Task: estimate the r2SCAN result for Sc10C3Bi4 (I4/mmm).
Answer: volume-specific absorption cross-section σ<sub>abs</sub>/V of a small sphere in H₂O (400–700 nm) 13 μm²/μm³ and volume-specific absorption cross-section σ<sub>abs</sub>/V of a small sphere in H₂O (700–1350 nm) 9.9 μm²/μm³

Task: estimate the r2SCAN result for Ba<sub>2</sub>La<sub>2</sub>O<sub>5</sub> (Pnma).
Answer: Ba 5p electron count per atom (filled states) 5.9, normalized first moment of the occupied Ba 5p projected density of states about the VBM -11.14 eV, La 5d electron count per atom (filled states) 1.4, normalized first moment of the occupied La 5d projected density of states about the VBM -1.96 eV, La 4f electron count per atom (filled states) 0.2 and normalized first moment of the occupied La 4f projected density of states about the VBM -1.26 eV

Task: estimate the r2SCAN result for MgCuAu4 (C2/m).
Answer: magnitude of C<sub>Q</sub>(Cu) 6.75 MHz and highest nuclear quadrupole resonance frequency of copper 3.82 MHz

Q: What does r2SCAN give for CaPtIn (Pnma)?
A: The E<sub>form</sub> is -0.9 eV atom⁻¹.

Q: What does r2SCAN give for IrPd<sub>2</sub>In<sub>3</sub> (Cmmm)?
A: The density of states at the Fermi energy including spin-orbit interaction is 0.43 per eV per atom.

Q: What does r2SCAN give for Ti2Pd2Au (Cmcm)?
A: The density of states at the Fermi level is 0.70 per eV per atom.

Task: estimate the r2SCAN result for Eu<sub>3</sub>UO<sub>6</sub> (R-3).
Answer: (ρλ)_max (worst transport axis) 148 ×10⁻¹⁶ Ω m² and spin polarisation of the current 100 %

Task: estimate the r2SCAN result for Sc<sub>3</sub>Fe (Immm).
Answer: volume per atom 21 Å3/atom

Q: What does r2SCAN shifted to the HSE06 gap give for SrEuH<sub>2</sub>Br<sub>2</sub> (P4mm)?
A: The refractive index at 589 nm (E ⊥ c) is 1.98 and the refractive index n in the crystallographic c direction at λ = 589 nm is 1.96.

Q: What does r2SCAN give for Hf<sub>2</sub>ZrBi (P2<sub>1</sub>/m)?
A: The density of states at the Fermi level is 0.81 per eV per atom.

Task: estimate the r2SCAN result for MoRhPt (Imm2).
Answer: calculated bandgap 0.0 eV

Task: estimate the r2SCAN result for Mg<sub>2</sub>TiPt<sub>3</sub> (P4/mmm).
Answer: density of states at the Fermi energy including spin-orbit interaction 0.40 per eV per atom and cohesive energy with SOC 4.83 eV atom⁻¹

Q: What does r2SCAN+SOC give for Li(NH<sub>3</sub>)At (P2<sub>1</sub>)?
A: The E<sub>g</sub> (r2SCAN+SOC) is 3.04 eV.

Task: estimate the r2SCAN shifted to the HSE06 gap result for BaMgCdF<sub>6</sub> (Imma).
Answer: refractive index at 589 nm for light polarized along a 1.52, refractive index n<sub>b</sub> at 589 nm 1.53 and refractive index n in the crystallographic c direction at λ = 589 nm 1.51

Q: What does r2SCAN+rVV10 give for C<sub>10</sub>H<sub>14</sub>MnN<sub>4</sub>O<sub>8</sub> (P-1)?
A: The J<sub>s</sub> is 0.17 T.

Q: What does r2SCAN+rVV10 give for VOF<sub>3</sub> (Pna2<sub>1</sub>)?
A: The energy above the convex hull is 39 meV atom⁻¹, the atomization energy per atom is 4.94 eV atom⁻¹ and the volumetric mass density is 3.31 g/cc.
As measured, VOF3 (phase not stated) has a density of 2.459 g/cm³ (293 K, pycnometry).